With our DFT code (PBEsol), we obtain for HfO2: monoclinic HfO2 with 2 F and 1 Ti added, and 1 Hf and 1 O removed, structure eb3ad3 a ΔE vs. initial structure of 0.23 eV.
Calculations on the (1-10) triclinic Cs2SnO2 surface (#2) with r2SCAN+rVV10 yield a surface energy of 0.3 J/m2.
With r2SCAN+rVV10, we obtain for rhombohedral K3Au3As2 (#166) a mass per unit volume of 6.66 g/cm3, an E_hull (compound itself excluded from the hull) of -53 meV per atom and a cohesive energy (E_coh) of 3.08 eV per atom.
With VASP (PBEsol), we obtain for SnO2 doped with gallium (10^16.3 atoms/cm³) and bismuth (10^16 atoms/cm³) and grown in 10^0 bar of hydrogen at 600 °C and anion share 1 (remark: hydrogen from H2 or its compound with the anion, whichever gives it the lower chemical potential) an acceptor transition level relative to the VBM of 0.147 eV.